Calculated properties

HSE06 hybrid DFT run on CuGeAsS in R3m finished: total magnetic moment per atom = 0.00 Bohr magnetons per atom